- adsorbed PH3 on Si-terminated tetragonal MoSi2(112): optB88-vdW//rev-vdW-DF2 (remark: the same calculation in rev-vdW-DF2 missed its lab check) ΔE_ads (negative for stable adsorption) -0.60 eV
- gas-phase dissociation GeMeBr⁻ → GeBr + CH3⁻: ωB97M-V//ωB97X-D3(BJ) (remark: not checked against measurements) fragmentation energy at 0 K 3.72 eV
- gaseous SbH: PBE0-D3(BJ) dipole moment μ 0.19 D, ε_HOMO -6.46 eV, calculated E_LUMO − E_HOMO 3.59 eV, ZPE 11.6 kJ mol⁻¹, S° at T = 298 K 212 J/(mol K), strongest IR band position (harmonic) 1936 cm^-1
- h-ZrRuP, DFT-r2SCAN optimised crystal structure: r2SCAN + SOC + Boltzmann transport with a constant mean free path (remark: not checked against measurements) transverse Lorentz-force magnetoresistance Δρ/ρ (mean over three axes, B × MFP = 100 T nm) 2.5 %, transverse Lorentz-force magnetoresistance Δρ/ρ (mean over three axes, B × MFP = 1000 T nm) 56 %, longitudinal orbital magnetoresistance Δρ/ρ at Bℓ = 100 T nm, averaged over three axes 1.2 %, longitudinal orbital magnetoresistance Δρ/ρ at Bℓ = 1000 T nm, averaged over three axes 26 %
- hydroxylated α-Al2O3(0001) with a bridging OH density of 15.3 nm⁻², band of the antisymmetric C-H stretch of CH3 bonded to Si (6 modes per cell) at the reacting site after the step O-H* + SiMe3(NMe2) → O-SiMe3* + HNMe2, supercell cross-section 1.4 nm²: r2SCAN+rVV10 (remark: such values missed their lab check in r2SCAN+rVV10; the product may have lower forms) intensity-weighted centroid of the harmonic frequencies 3087 cm^-1, anharmonic wavenumber estimated from a Morse potential 2958 cm^-1, harmonic vibrational frequency upon H-to-D isotopic substitution 2283 cm^-1
- amorphous indium zinc oxide with an atomic In:Zn ratio of 1:2, Zn atom (neighbours O at 1.93, 1.93 and 1.94 Å; H at 1.78 Å; nearest metal Zn at 3.07 Å; 1.78 Å from the defect) at interstitial H (charge 0; as H on metal; nearest metals Zn at 1.8 Å, Zn at 1.8 Å, In at 3.0 Å, In at 3.1 Å and Zn at 3.2 Å): LAK on r2SCAN geometries (remark: a learned potential made the glass; the structure isn't a minimum in HSE06; this form is never the stable one in HSE06) s-channel spin population in the atom's projector augmented-wave sphere -0.007 electrons, p spin population ρp inside the atom's PAW sphere 0.015 electrons, net spin of d character in the atom's projector augmented-wave sphere 0.047 electrons
- O_i near the a-SiO2/a-InGaZnO4 interface, within amorphous SiO2, 1.6 Å off interface 2, attached to 2 O in charge state q = +2, to 2 Si in charge state q = -2: HISS (remark: one site in one model; the defect moves or rebonds away from this site; not converged with the cell's size; the same calculation in HSE06 missed its lab check) ε(0/-2) − E_VBM, a-InGaZnO4 2.77 eV
- α-quartz SiO2(10-10) with 7.6 vicinal silanols per nm², etch step (*O)3Si(OH) + HF(g) + NH3(g) → (*O)2SiF(OH) + *OH + NH3(g) (HF breaking the Si-O back bond, with NH3 as the proton's relay), supercell cross-section 1.31 nm²: RPBE//r2SCAN+rVV10 (remark: r2SCAN+rVV10 missed its lab check on barriers; a better way to the gas may need less) largest forward energy span between any two states of the reaction profile, including desorption 2.10 eV
- (2×1)-reconstructed Si0.5Ge0.5(100) surface with each dimer atom terminated by one chlorine atom, etch step (*Ge)(*Si)(*SiCl)GeCl + HCl(g) → (*Ge)(*Si)GeCl2 + *SiHCl (HCl breaking the Ge-Si dimer bond), at the Ge that starts bonded to Cl at 2.16, Si at 2.41, Si at 2.47 and Ge at 2.44 Å, whose 2.47 Å bond breaks, 1.22 nm² cell: HSE06-D3(BJ)//r2SCAN+rVV10 with a ωB97M-V cluster correction (remark: r2SCAN+rVV10 missed its lab check on barriers; a lower path may exist; one random arrangement of the alloy) reaction barrier measured from the adsorbed initial state 2.17 eV, E(TS) − E(separated reactants) 2.01 eV, energy barrier for the reverse reaction 1.97 eV, ΔE‡_overall (maximum of Ej − Ei with state j after state i) 2.17 eV
- Mo(110), with half a layer of O in threefold hollows (2×1), surface Mo atom (bonded to 2 O and 10 Mo, and to O of the adsorbate; 1.1 Å below the adsorbate-free surface's top heavy atom) beside intact adsorbed W(CO)6, coverage 0.89 per nm²: r2SCAN+rVV10 (remark: at best metastable, as a reacted form is lower) Mo-O bond length (min) 2.04 Å, longest Mo-O bond distance 2.06 Å, lower end of the Mo–Mo bond-length range 2.61 Å, length of the longest molybdenum–molybdenum bond 3.20 Å, interatomic distance of the Mo-O bond (substrate to adsorbate) 2.58 Å
- Al on Ga's site with added H near the interface of amorphous HfO2 on amorphous InGaZnO4, 6.4 Å into the amorphous InGaZnO4 from interface 1: HSE06 (remark: one site in one model; not checked against measurements) E_bind of H (isolated-atom reference, positive = stable against loss of the atom), EF at the amorphous InGaZnO4 VBM 5.40 eV, energy released on binding a free H atom, with the Fermi level at mid-gap of amorphous InGaZnO4 4.09 eV, energy gain on capture of a free H atom (positive if bound), Fermi level at the a-InGaZnO4 conduction band minimum 2.78 eV
- tetragonal Hf0.5Zr0.5O2 (P42/nmc) whose cation sites are 12.5% Gd and 6.25% Ce and whose O sites are 3.12% vacant for charge compensation, no applied stress, one SQS realization with cell contents Hf13Zr13Gd4Ce2O62: r2SCAN+rVV10 (remark: the tetragonal cell is distorted, and is tetragonal only on average; nearer to cubic than to tetragonal) Born effective charge Z* of Gd (average) 4.07 e, Born effective charge Z* of Hf (average) 5.26 e, Born effective charge Z* of Zr (average) 5.38 e, Born effective charge Z* of Ce (average) 5.26 e, Born effective charge Z* of O (average) -2.66 e
- Si substituting for Al at the metastable form of the coincidence interface of IrAl(110) with O-terminated α-quartz SiO2(0001), substituting for Al 3.6 Å from the interface plane, one solute atom per 1.27 nm², matched at 10:6 surface cells, rotated by 0°, SiO2 strained by 1.4% and -0.6%: r2SCAN (remark: not checked against measurements; an idealized interface, with no sites tried inside the SiO2; the partner has distorted; the clean interface may be only metastable; the host has moments that may be an artifact) E_seg vs. substitutional solute in bulk IrAl (E_seg < 0: segregation favored) -1.10 eV
- o-HfO2 (space group Pca2_1), H–C complex (H_i–C_O), charge state -3, 4-fold coordinated O site, C1 symmetry: HSE06 at r2SCAN's lattice average distance between the defect H atom and 2 neighboring Hf atoms 2.000 Å, average distance between the defect C atom and 4 neighboring Hf atoms 2.102 Å
- hydrogen interstitial (H_i) in amorphous In-Ga oxide with In:Ga = 2:1, site average: HSE06 (relaxed in HSE06) + transition-state theory with r2SCAN prefactors (remark: a learned potential made the glass; not checked against measurements; in r2SCAN it would probably ionise first at some sites) log10 hopping rate [s⁻¹], easiest (lowest-Ea) H hop among metals, charge -1, 100 °C 2.6, log10 hopping rate [s⁻¹], easiest (lowest-Ea) H hop among metals, charge -1, 250 °C 5.7, log10 hopping rate [s⁻¹], easiest (lowest-Ea) H hop among metals, charge -1, 400 °C 7.2
- 4H-SiC (space group P6_3mc), W incorporated on the Si sublattice (W_Si), 4H polytype, quasicubic silicon site, +2 charge state, defect density 1 × 10²⁰ cm⁻³, without phonon-electron scattering, orientational average: HSE06 (partly with r2SCAN force constants) + T-matrix and Boltzmann transport (remark: the same calculation in r2SCAN missed its lab check on dopants that give free carriers; from a small supercell, whose images affect the defect strongly) lattice thermal conductivity at 300 K with defect scattering from the mass difference only 147 W/m-K
- InGaZnO4:Nb (R3m, 11.1% substitution on the Zn site, [Nb] = 1.4×10²¹ cm⁻³), crystal with Ga and Zn in separate layers, periodic array of neutral dopants, at the undoped r2SCAN lattice, site symmetry m: r2SCAN (remark: not checked against measurements; the cell's shape limits the site symmetry) mean Nb nearest-neighbour bond length 2.077 Å, shortest Nb nearest-neighbor distance 2.007 Å, longest first-neighbour distance around the niobium atom 2.248 Å, shift of Nb away from its nominal lattice site 0.11 Å, average bond length of the replaced host atom before doping 1.987 Å
- gas-phase dissociative electron attachment e⁻ + SiH3CH2SiH2Me → SiH2Me⁻ + CH2SiH3, parent molecule: 1,3-disilabutane: CCSD(T)//ωB97X-D3(BJ) (remark: not checked against measurements) thermochemical reaction threshold ΔE(0 K) 2.67 eV
- clean Co(0001), reaction [C5H14NSi]* + HfCl4 → Cl* + [C5H14NSi]HfCl3* at a full inhibitor layer of (dimethylamino)trimethylsilane (bound by SiMe3(NMe2) → SiC5H14N* + ½ H2; 2.0 per nm²), simulation cell cross-section 1.47 nm²: rev-vdW-DF2//r2SCAN+rVV10 (remark: not checked against measurements) ΔE, separated reactants → adsorbed products -1.82 eV
- clean Rh(111), W atom (in Cl5W; bonded to 5 Cl, and to 3 Rh of the surface) of reacted WCl6 (split into Cl5W (on Rh) and Cl (on Rh)), at a coverage of 1.01/nm²: RPBE ΔSCF on r2SCAN+rVV10 geometries (remark: not checked against measurements; other products may be lower; less sure for a transition metal in a compound) W 4f7/2 CLS relative to W coordinated to 6 Cl in an isolated WCl6 molecule, with the pre-adsorption surface work function added -5.34 eV
- ionizing collision of an electron with a free TiCl2(NH2)2 molecule producing TiCl(NH2)2 + Cl⁺ + 2e: r2SCAN-D4//ωB97X-D3(BJ) (remark: not checked against measurements) thermochemical reaction threshold ΔE(0 K) 17.51 eV
- perovskite SrTiO3 with 1 Zr for Ti in 4 formula units, (001) film at -2% biaxial strain, space group P4, pseudocubic axes a ≤ b: PBEsol (remark: not checked against measurements; for one orientation of the dopants) a-axis lattice constant 3.868 Å, lattice constant b 3.868 Å, lattice parameter c 4.040 Å, cell volume per formula unit 60.46 Å³, average bond angle at the anions bridging octahedra 167.3 degrees
- fluorine-passivated Ge(100)-2×1 surface with one fluorine atom on each dimer atom, etch step (*Ge)2(*GeF)GeF + F2(g) → (*Ge)2GeF2 + *GeF2 (F2 breaking the Ge-Ge dimer bond), supercell cross-section 1.28 nm²: r2SCAN+rVV10 change in supercell dipole along the outward surface normal, from the pre-reaction surface to the post-reaction surface free of gaseous products -0.03 e Å
- H-passivated Si(100)-2×1 surface made up of H–Si–Si–H dimers, loss peak (mostly the Si-H stretch of SiH bonded to three Si) in the infrared difference spectrum (after less before, reacting groups only, field normal to the surface, 20 cm-1 line width) of the step Si-H* + MoCl5 → Si-MoCl4* + HCl, supercell cross-section 1.2 nm²: r2SCAN+rVV10 (remark: the product may have lower forms) wave number (harmonic) 2161 cm^-1